Crystal; Symmetry; Functional; Remark; Mixing energy relative to BaAl₂Ge₂ and BaNi₂Ge₂ in the I4/mmm structure [meV atom⁻¹]
Al3 Ba2 Ge4 Ni1; #21; GGA-PBEsol; doubtful: the cell and its end members may not have kept one structure; 22.14